DFT results

Q: What does BEEF-vdW against the same mixture relaxed again give for Ta<sub>4</sub>N<sub>5</sub> [I4/m] (compare: mixture)?
A: The reaction energy for formation from competing phases with the BEEF-vdW functional is 41 meV per atom.

Q: What does BEEF-vdW against the same mixture relaxed again give for AlTa<sub>2</sub>C MAX phase [P6<sub>3</sub>/mmc] (compare: mixture)?
A: The reaction energy for formation from competing phases with the BEEF-vdW functional is -3 meV per atom.

Q: What does BEEF-vdW against the same mixture relaxed again give for MoTa<sub>8</sub> [I4/mmm] (compare: mixture)?
A: The reaction energy for formation from competing phases with the BEEF-vdW functional is 11 meV per atom.

Q: What does BEEF-vdW against the same mixture relaxed again give for yttrium aluminium monoclinic (Al<sub>2</sub>Y<sub>4</sub>O<sub>9</sub>) (compare: mixture)?
A: The reaction energy for formation from competing phases with the BEEF-vdW functional is -12 meV per atom.